HSE06 predicts that O vacancy with 2 added H atoms near the amorphous Al2O3/amorphous InGa3Zn2O8 interface (1.1 Å into the a-InGa3Zn2O8 from interface 1) (remark: one site in one model; a lower structure may be missing; the passivant doesn't stay bonded at the defect; includes a wider rearrangement of the stack; not checked against measurements) has an EB (bound if positive) relative to 2 separate interstitial H atoms at 5.5 Å in a-InGa3Zn2O8, for EF = E_VBM(a-InGa3Zn2O8) of -1.38 eV and a BE (positive if bound) vs. 2 separate interstitial H 5.5 Å into a-InGa3Zn2O8, EF at the a-InGa3Zn2O8 gap centre of -1.38 eV.